{"compound": "AuSn2Sb", "space_group": "R3m", "system": "neutral interstitial Sn, 28-atom cell, from the pure elements", "method": "HSE06", "remark": "doubtful: it includes the strain energy of another functional's geometry", "formation energy [eV]": 0.71}
{"compound": "IrNi8", "space_group": "I4/mmm", "system": "neutral interstitial H atom, 27-atom cell, Ni-rich", "method": "PET-OMat-S (machine-learned potential)", "formation energy [eV]": 0.19}
{"compound": "V6MnIn", "space_group": "Pm-3", "system": "neutral vacant vanadium site, 32-atom cell, from the pure elements", "method": "r2SCAN", "formation energy [eV]": 2.79}
{"compound": "ordered MgHf0.5Zr0.5Rh2", "space_group": "P4/mmm", "system": "neutral vacant Mg site (site 1 of 2), 32-atom cell, from the pure elements", "method": "r2SCAN+SOC", "remark": "doubtful: it includes the strain energy of another functional's geometry", "formation energy [eV]": 2.59}
{"compound": "PtCu3Al", "space_group": "R3m", "system": "neutral Pt-on-Cu antisite (next to 3 Al, 6 Cu and 3 Pt), 35-atom cell, from the pure elements", "method": "HSE06", "remark": "doubtful: it includes the strain energy of another functional's geometry", "formation energy [eV]": -1.14}
{"compound": "NbVB", "space_group": "I4/mmm", "system": "neutral vacant Nb site, 30-atom cell, from the pure elements", "method": "PET-OMat-S (machine-learned potential)", "formation energy [eV]": 5.35}
{"compound": "Ba5Pd2Sn", "space_group": "Fmmm", "system": "neutral vacant Pd site (site 2 of 2), 32-atom cell, from the pure elements", "method": "PET-OMat-S (machine-learned potential)", "formation energy [eV]": 1.43}
{"compound": "ThSiSe", "space_group": "I4/mmm", "system": "neutral Se antisite on the Si site, 30-atom cell, from the pure elements", "method": "GAM", "remark": "doubtful: it includes the strain energy of another functional's geometry", "formation energy [eV]": -1.83}